{"compound": "amorphous In-Ga-Zn-O (In:Ga:Zn = 10:1:1)", "system": "O atom (bonded to 4 In; 3.59 Å from the defect) at an O vacancy holding one H (charge -1; as H on metal; the missing O was bonded to 4 In; nearest metals In at 2.2 Å, In at 2.2 Å, In at 2.2 Å, In at 2.3 Å and In at 3.6 Å)", "method": "r2SCAN", "remark": "not checked against measurements; a learned potential made the glass; it may ionize in a larger cell; metals trap two of the electrons, and in HSE06 such forms are almost never as stable as charge +1; without the cell's charged background, about 0.2 eV higher per unit of positive charge; with the core hole its sign may differ", "initial-state O 1s binding-energy shift (relative to its element's mean in the defect-free film) [eV]": 0.09, "initial-state O 1s binding-energy shift (relative to the same atom without the defect) [eV]": 0.05}
{"compound": "formation of HCl and Si(OH)3(OSiH3) from H2O and SiCl(OH)2(OSiH3) in aqueous solution", "system": "undissociated molecules at 1 mol/L in pure water, no explicit solvent", "method": "DLPNO-CCSD(T)/CBS//B3LYP-D4 plus ωB97M-V/SMD solvation", "remark": "checked against only a few measurements", "Gibbs energy of reaction at 25 °C [kJ/mol]": -11.8}